Calculated properties

We ran r²SCAN on monoclinic Ca7CuPt2O12 in No. 5 and found that its abs(m_spin) on Cu (SOC) is 0.62 μ_B and its total spin moment (SOC included) is 1.00 μB per formula unit.

When Li3MnCr2Se6 in C2/m is calculated with r²SCAN, the V/N is 18.7 Å³ per atom.

We ran r²SCAN on orthorhombic Cu8AlSi2 in No. 71 and found that its plasma energy is 6.09 eV, its rms electron group velocity at EF is 8.55 ×10⁵ m/s, its interconnect figure of merit ρλ is 12.1 ×10⁻¹⁶ Ω m², its minimum plasma frequency is 5.59 eV, its Drude plasma energy (maximum over directions) is 6.91 eV and its resistivity scaling figure of merit ρλ for the best axis is 9.53 ×10⁻¹⁶ Ω m².

When triclinic Ra2Ag3CuSn2S8 in No. 1 is calculated with r2SCAN+rVV10, the computed band gap with SOC is 0.93 eV.